First-principles data

Crystal; Space group; Functional; Strongest infrared line [cm-1]; Strongest infrared line's intensity [km/mol]; Total infrared intensity [km/mol]; Highest polar longitudinal frequency [cm-1]; measured
NNa5O4W; Cmc21; r2SCAN; 545; 784; 5166; 971; -
MgCdSe2; Pmc21; r2SCAN+rVV10 and r2SCAN; 281; 181; 873; 325; -
FO2Sb; C2/c; r2SCAN; 802; 620; 2448; 905; -
Ta3SBr7; Cm; r2SCAN+rVV10 and r2SCAN; 175; 150; 590; 424; -
CrSb(PO4)2; P21/m; r2SCAN+U and HSE06; 1132; 2536; 11292; 1315; -
GaIn3O6; Ia-3; r2SCAN; 389; 1362; 6517; 626; -
BiS3Sc; R3c; r2SCAN; 167; 1027; 4856; 354; -
LiInGeO4; Pnma; r2SCAN; 648; 592; 4080; 854; -
AsLaOZn; R-3m; r2SCAN; 268; 1167; 3148; 525; -
Na2Ti3O7; P21/m; r2SCAN; 432; 3518; 15030; 955; -
BiCaSe4Y; P2/m; r2SCAN+rVV10 and r2SCAN; 190; 430; 2326; 245; -
strontium scandate; Cmcm; r2SCAN; 387; 1860; 6994; 703; -
magnesium oxide; Pm-3m; r2SCAN; 120; 1386; 1386; 628; MgO (Fm-3m): zone-centre LO phonon 725 cm⁻¹ (295 K, from zero of dielectric function, infrared reflectivity fit)
CaGa2Te4; I422; r2SCAN+rVV10 and r2SCAN; 122; 576; 1739; 224; -
InF2; C2/c; r2SCAN; 439; 138; 813; 518; -
strontium nickel niobate; P-3m1; r2SCAN+U and HSE06; 247; 4049; 18418; 851; -
Bi2GeO5; Cmc21; r2SCAN; 263; 1216; 7448; 861; -
GaLaOSe2; Pca21; r2SCAN; 261; 729; 2999; 502; -
ZnMn2F6; P42/mnm; r2SCAN+U and HSE06; 368; 910; 2189; 501; -
silver(I) dichromate; P-1; r2SCAN; 735; 1639; 5640; 998; -
Cd3Na2O14P4; P-1; r2SCAN; 1065; 1907; 13795; 1243; -
Lu15O24Sc; C2; r2SCAN; 285; 4073; 30204; 631; -
NaFe(SO4)F·2H2O; P21/m; r2SCAN+U and HSE06; 3600; 1684; 9712; 3636; -
MgNd2O6Ru; P21/c; r2SCAN and HSE06; 579; 1043; 8970; 712; -